DFT results

[PBE] Sr₂ZrPbO₆ in P4/mmm (remark: without LO-TO splitting): maximum zone-center phonon frequency (no LO-TO splitting) = 743 1/cm
[LDA] La2AuCoSb4 in P-4m2, +1.5% biaxial strain in the (001) plane, other dimensions held: mean nearest-neighbour (NN) spacing = 2.942 Å, min. Sb–1NN distance = 2.692 Å, distance from antimony to the furthest atom in its first coordination sphere = 3.379 Å
[PBEsol] ordered CdS₀.₄Se₀.₂Te₀.₄ in R3m: mean atomic volume = 29 Å³ per atom
[MS2] ZrWGe in Ima2 (remark: doubtful: it includes the strain energy of another functional's geometry): formation energy from the elements = -0.2 eV per atom